DFT results

With HSE06, we obtain for Cl_i in Si (global-minimum configuration found for each charge state) a relaxation volume (charge 0) of 18.2 Å³, a slope of the formation energy with tensile biaxial strain in the (001) plane (charge 0, minimum over orientations) of -143 meV/%, a slope of the formation energy with tensile biaxial strain in the (001) plane (charge 0, maximum over orientations) of -136 meV/%, a slope of the formation energy with tensile strain under uniaxial stress along [110] (charge 0, minimum over orientations) of -127 meV/% and a slope of the formation energy with tensile strain under uniaxial stress along [110] (charge 0, maximum over orientations) of -5 meV/%.

With HSE06, we obtain for Pd_Al in α-Al2O3 (global-minimum configuration found for each charge state) (remark: not checked against measurements) a relaxation volume (charge +1, Fermi level at the valence band top) of 5.2 Å³, a relaxation volume (charge +1, Fermi level at the conduction band bottom) of 13.4 Å³, a slope of the formation energy with tensile biaxial strain in the (001) plane (charge +1, Fermi level at the valence band top) of -52 meV/% and a slope of the formation energy with tensile strain under uniaxial stress along [100] (charge +1, Fermi level at the valence band top) of -18 meV/%.

With HSE06, we obtain for N on O's site in monoclinic HfO2 (P21/c) (in its lowest form at each charge) (remark: not checked against measurements) a relaxation volume (charge -1, Fermi level at the valence band top) of 2.3 Å³, a relaxation volume (charge -1, Fermi level at the conduction band bottom) of 2.2 Å³, a slope of the formation energy with tensile biaxial strain in the (001) plane (charge -1, Fermi level at the valence band top) of -65 meV/% and a slope of the formation energy with tensile strain under uniaxial stress along [100] (charge -1, Fermi level at the valence band top) of -53 meV/%.

Calculations on one N atom captured by the Si monovacancy in IrSi (Pnma, no. 62) (N with 4 Ir in its coordination shell, host Ir pushed out of the lattice sites) with r2SCAN (remark: rough, from a coarse k-mesh) yield a relaxation volume of -1.4 Å³.

Calculations on Ge_Si in 4H-SiC (global-minimum configuration found for each charge state) with DD-r2SCAN (remark: not checked against measurements) yield a relaxation volume (charge 0) of 2.9 Å³, a slope of the formation energy with tensile biaxial strain in the (001) plane (charge 0) of -78 meV/% and a slope of the formation energy with tensile strain under uniaxial stress along [100] (charge 0) of -31 meV/%.

With HSE06, we obtain for the (V_O–V_O) defect complex in cubic Y2O3 (Ia-3, no. 206) (global-minimum configuration found for each charge state) (remark: not checked against measurements) a relaxation volume (charge +1, Fermi level at the valence band top) of 1.7 Å³ and a relaxation volume (charge +1, Fermi level at the conduction band bottom) of 6.4 Å³.

With DD-r2SCAN, we obtain for the (V_Ga–O_As) defect complex in GaAs (global-minimum configuration found for each charge state) a relaxation volume (charge 0) of -28.0 Å³, a slope of the formation energy with tensile biaxial strain in the (001) plane (charge 0) of 150 meV/%, a slope of the formation energy with tensile strain under uniaxial stress along [110] (charge 0, minimum over orientations) of 17 meV/% and a slope of the formation energy with tensile strain under uniaxial stress along [110] (charge 0, maximum over orientations) of 130 meV/%.

With r2SCAN, we obtain for Al_i in AuAl2 (Fm-3m, no. 225) (most favourable hollow-site position identified, excluding dumbbell configurations) a relaxation volume (96-site supercell) of 7.1 Å³ and a Bader charge of the interstitial Al atom of 1.00 e.

Calculations on Zn on Si's site in MoSi2 (I4/mmm) with r2SCAN yield a relaxation volume (225-site supercell) of 2.2 Å³, a distance from the defect atom to the nearest Si atom of 2.55 Å and a Bader charge of the Zn defect atom of 0.11 e.

Calculations on H_i in Hf (P6_3/mmc, no. 194) (competing low-energy geometry, H–Hf coordination number 6, d(H–nearest ideal Hf site) = 2.23 Å) with r2SCAN (remark: rough, from a coarse k-mesh) yield a relaxation volume of 1.6 Å³.

Calculations on Al_Ga in monoclinic Ga2O3 (global-minimum configuration found for each charge state) with HSE06 (remark: not checked against measurements) yield a relaxation volume (charge 0) of -3.5 Å³, a slope of the formation energy with tensile biaxial strain in the (001) plane (charge 0) of 59 meV/% and a slope of the formation energy with tensile strain under uniaxial stress along [100] (charge 0) of 12 meV/%.

Calculations on Nb substituting for Al at the (111) coherent twin boundary in Al3Sc (Pm-3m, no. 221) (twin and matrix are mirror images) with r2SCAN (VASP) yield a relaxation volume (far from the fault) of 7.4 Å³.

With RPBE, we obtain for C migration by the interstitial mechanism in Co (Fm-3m) (ferromagnetic, at the highest saddle for diffusion in three dimensions, C next to 6 Co) (remark: rough, from a coarse k-mesh) a relaxation volume of 7.4 Å³.

With HSE06, we obtain for V_O in zircon (ZrSiO4) (global-minimum configuration found for each charge state) (remark: not checked against measurements) a relaxation volume (charge 0) of -3.2 Å³, a slope of the formation energy with tensile biaxial strain in the (001) plane (charge 0) of 39 meV/%, a slope of the formation energy with tensile strain under uniaxial stress along [100] (charge 0, minimum over orientations) of 15 meV/% and a slope of the formation energy with tensile strain under uniaxial stress along [100] (charge 0, maximum over orientations) of 23 meV/%.

With HSE06, we obtain for Zn_Cu in cuprite Cu2O (global-minimum configuration found for each charge state) (remark: not checked against measurements) a relaxation volume (charge -1, Fermi level at the valence band top) of 4.8 Å³, a relaxation volume (charge -1, Fermi level at the conduction band bottom) of 0.9 Å³, a slope of the formation energy with tensile biaxial strain in the (001) plane (charge -1, Fermi level at the valence band top, minimum over orientations) of -32 meV/%, a slope of the formation energy with tensile biaxial strain in the (001) plane (charge -1, Fermi level at the valence band top, maximum over orientations) of 1 meV/%, a slope of the formation energy with tensile strain under uniaxial stress along [110] (charge -1, Fermi level at the valence band top, minimum over orientations) of -19 meV/% and a slope of the formation energy with tensile strain under uniaxial stress along [110] (charge -1, Fermi level at the valence band top, maximum over orientations) of 0 meV/%.

With r2SCAN, we obtain for Fe_Ta in alpha-Ta (remark: the same calculation in PBEsol missed its lab check) a relaxation volume of -7.1 Å³, a slope of the formation energy with tensile biaxial strain in the (110) plane of 86 meV/% and a slope of the formation energy with tensile strain under uniaxial stress along [100] of 22 meV/%.

Calculations on Se on Ge's site at the intrinsic stacking fault on (111) in Ge (Fd-3m) (charge 0) with r2SCAN (VASP) yield a relaxation volume (far from the fault) of 12.2 Å³.

Calculations on the (H_i–H_i) defect complex in GaN (global-minimum configuration found for each charge state) with DD-r2SCAN (remark: not checked against measurements) yield a relaxation volume (charge 0) of 4.9 Å³, a slope of the formation energy with tensile biaxial strain in the (001) plane (charge 0) of -111 meV/% and a slope of the formation energy with tensile strain under uniaxial stress along [100] (charge 0) of -37 meV/%.

Calculations on interstitial Pt in PtSi (Pnma) with PBEsol (remark: the crystal distorts easily, so it may depend on the cell; may depend on the cell's size) yield a relaxation volume (192-site supercell) of 21.8 Å³, a distance from the defect atom to the nearest Si atom of 2.30 Å and a Bader charge of the Pt defect atom of -1.54 e.

Calculations on Bi_Hf in hafnon (HfSiO4) (global-minimum configuration found for each charge state) with DD-r2SCAN (remark: not checked against measurements) yield a relaxation volume (charge 0) of 7.3 Å³.

Calculations on Ga on In's site at the intrinsic stacking fault on (111) in InP (F-43m) (charge 0) with r2SCAN (VASP) yield a relaxation volume (far from the fault) of -13.5 Å³.

With r2SCAN (VASP), we obtain for In substituting for Al at the (111) coherent twin boundary in Al (Fm-3m, no. 225) a relaxation volume (far from the fault) of 9.6 Å³.

Calculations on Cr_In in cubic In2O3 (global-minimum configuration found for each charge state) with r2SCAN (remark: not checked against measurements) yield a relaxation volume (charge +1, Fermi level at the valence band top) of -9.9 Å³ and a relaxation volume (charge +1, Fermi level at the conduction band bottom) of -4.5 Å³.

With PBEsol, we obtain for Ti_Al in θ-CuAl2 (I4/mcm, no. 140) (remark: not checked against measurements) a relaxation volume of -0.7 Å³, a slope of the formation energy with tensile biaxial strain in the (001) plane of 13 meV/% and a slope of the formation energy with tensile strain under uniaxial stress along [100] of 4 meV/%.

With DD-r2SCAN, we obtain for interstitial O next to interstitial O in InGaZnO4 (P2/m) (with its cations ordered, in its lowest form at each charge) (remark: the pair may not be bound; not checked against measurements) a relaxation volume (charge 0) of 18.2 Å³, a slope of the formation energy with tensile biaxial strain in the (001) plane (charge 0) of -310 meV/% and a slope of the formation energy with tensile strain under uniaxial stress along [100] (charge 0) of -61 meV/%.

With PBEsol, we obtain for Ge on W's site next to a vacancy of W in W (Im-3m) (in the lowest form on its migration path) (remark: this method missed its lab check) a relaxation volume of -6.7 Å³.

With DD-r2SCAN, we obtain for V_O in rhombohedral perovskite LaAlO3 (global-minimum configuration found for each charge state) (remark: rough, as the host's stress is far from linear; not checked against measurements) a relaxation volume (charge +1, Fermi level at the valence band top) of -0.7 Å³ and a relaxation volume (charge +1, Fermi level at the conduction band bottom) of -2.1 Å³.

Calculations on the (V_Al–Ge_Al) defect complex in AlN (global-minimum configuration found for each charge state) with r2SCAN (remark: not checked against measurements) yield a relaxation volume (charge -2, Fermi level at the valence band top) of 5.5 Å³, a relaxation volume (charge -2, Fermi level at the conduction band bottom) of -8.0 Å³, a slope of the formation energy with tensile biaxial strain in the (001) plane (charge -2, Fermi level at the valence band top) of -371 meV/%, a slope of the formation energy with tensile strain under uniaxial stress along [100] (charge -2, Fermi level at the valence band top, minimum over orientations) of -134 meV/% and a slope of the formation energy with tensile strain under uniaxial stress along [100] (charge -2, Fermi level at the valence band top, maximum over orientations) of -131 meV/%.

Calculations on C on O's site next to interstitial H in alpha-quartz SiO2 (P3221) (in its lowest form at each charge) with r2SCAN (remark: not checked against measurements) yield a relaxation volume (charge +1, Fermi level at the valence band top) of 4.0 Å³, a relaxation volume (charge +1, Fermi level at the conduction band bottom) of 18.9 Å³, a slope of the formation energy with tensile biaxial strain in the (001) plane (charge +1, Fermi level at the valence band top) of -13 meV/%, a slope of the formation energy with tensile strain under uniaxial stress along [100] (charge +1, Fermi level at the valence band top, minimum over orientations) of -27 meV/% and a slope of the formation energy with tensile strain under uniaxial stress along [100] (charge +1, Fermi level at the valence band top, maximum over orientations) of 13 meV/%.

With r2SCAN, we obtain for S_C in diamond (C) (global-minimum configuration found for each charge state) a relaxation volume (charge +2, Fermi level at the valence band top) of 7.8 Å³, a relaxation volume (charge +2, Fermi level at the conduction band bottom) of 9.5 Å³, a slope of the formation energy with tensile biaxial strain in the (001) plane (charge +2, Fermi level at the valence band top) of -393 meV/% and a slope of the formation energy with tensile strain under uniaxial stress along [110] (charge +2, Fermi level at the valence band top) of -194 meV/%.

Calculations on Ti_Si in beta-Si3N4 (global-minimum configuration found for each charge state) with HSE06 (remark: not checked against measurements) yield a relaxation volume (charge 0) of 7.0 Å³, a slope of the formation energy with tensile biaxial strain in the (001) plane (charge 0) of -138 meV/%, a slope of the formation energy with tensile strain under uniaxial stress along [100] (charge 0, minimum over orientations) of -68 meV/% and a slope of the formation energy with tensile strain under uniaxial stress along [100] (charge 0, maximum over orientations) of -22 meV/%.

Calculations on off-center substitutional O at the Si site in NiSi (Pnma, no. 62) with r2SCAN yield a relaxation volume (192-site supercell) of -0.6 Å³, a distance from the defect atom to the nearest Si atom of 1.71 Å, a displacement of the O defect atom from the center of its site of 0.81 Å and a Bader charge of the O defect atom of -1.35 e.